Calculated properties

formula & symmetry & system & method & result \\
\hline
Sn3GeO8 & P-4m2 & +2% biaxial strain in the (110) plane & WC & theoretical band gap 0.83 eV \\
Al9Nb2W & No. 69 & - & r²SCAN & electron-phonon coupling constant λ 0.432; electrons' mean free path at 300 K 5.899 nm \\